formula, symmetry, system, functional, remark, result
BaMnAs, P4/nmm, -, BEEF-vdW, -, electronic density of states near the Fermi level (within about 0.2 eV) 0.665 states/eV per atom; degree of spin polarisation around EF -47.50 %; highest spin magnetic moment among all atomic sites 2.187 μB
MgZrRuCu, P4mm, -, LDA, doubtful, electronic density of states near the Fermi level (within about 0.2 eV) 0.709 states/eV per atom; Fermi velocity averaged over the Fermi surface 3.078 10⁵ m/s
MgZrIrCo, F-43m, "(110) biaxial strain, ε∥ = +3%, ε⊥ = 0", LDA, -, electronic density of states near the Fermi level (within about 0.2 eV) 0.412 states/eV per atom; Fermi velocity averaged over the Fermi surface 3.172 10⁵ m/s
CsCdBi, P4/nmm, +1.8% shear strain between [100] and [001], HSE06, -, electronic density of states near the Fermi level (within about 0.2 eV) 0.066 states/eV per atom; energy relative to the unstrained structure 0.220 meV per atom; shear stress τ 0.104 GPa
VRuAgZn, F-43m, on the lattice of VRuRhZn, HSEsol, -, electronic density of states near the Fermi level (within about 0.2 eV) 0.226 states/eV per atom; degree of spin polarisation around EF -2.60 %; highest spin magnetic moment among all atomic sites 1.700 μB
Hf2Ge, I4/mcm, -, LDA, -, electronic density of states near the Fermi level (within about 0.2 eV) 0.399 states/eV per atom
LaAuGa6, P4/mmm, at 20 GPa, optB88-vdW, -, electronic density of states near the Fermi level (within about 0.2 eV) 0.250 states/eV per atom
Sc3N2, P-3m1, +1.5% equibiaxial strain in (0001), HSE06, -, electronic density of states near the Fermi level (within about 0.2 eV) 0.265 states/eV per atom; energy relative to the unstrained structure 7.349 meV per atom; average in-plane stress (σxx + σyy)/2 (tensile > 0) 5.423 GPa
BaPdAs2, Cmcm, -, PBEsol, -, electronic density of states near the Fermi level (within about 0.2 eV) 0.351 states/eV per atom
Ni4NbV3, I4/mmm, -, HSE06, -, electronic density of states near the Fermi level (within about 0.2 eV) 0.576 states/eV per atom
TiTaMoRu3, P3m1, -, SOGGA, -, electronic density of states near the Fermi level (within about 0.2 eV) 1.221 states/eV per atom
BaPdPt2O6, Cmmm, with the lattice vectors of SrPdPt2O6, optB88-vdW, -, electronic density of states near the Fermi level (within about 0.2 eV) 0.253 states/eV per atom
Ba4GeP, P4/mmm, -, HSE06, -, electronic density of states near the Fermi level (within about 0.2 eV) 0.546 states/eV per atom; Voigt–Reuss–Hill shear modulus 12.48 GPa; Hill Young's modulus EH 32.44 GPa; elastic modulus C11 43.36 GPa; elastic modulus C12 25.26 GPa; elastic modulus C13 12.37 GPa
Mg2Hg2S3Te, Cmmm, -, PBEsol, -, electronic density of states near the Fermi level (within about 0.2 eV) 0.231 states/eV per atom; Voigt–Reuss–Hill shear modulus 28.04 GPa; Hill Young's modulus EH 74.42 GPa; νH 0.327; polycrystalline P-wave velocity 4.061 km/s; polycrystalline transverse sound velocity 2.058 km/s
CaPtCu2, R3m, -, PBEsol+SOC, -, electronic density of states near the Fermi level (within about 0.2 eV) 0.383 states/eV per atom
scandium monogermanide (ScGe), Cmcm, +3% [001]/[100] shear strain, BLYP, -, electronic density of states near the Fermi level (within about 0.2 eV) 0.568 states/eV per atom; Fermi velocity averaged over the Fermi surface 3.999 10⁵ m/s; energy relative to the unstrained structure 4.484 meV per atom; shear stress τ 2.374 GPa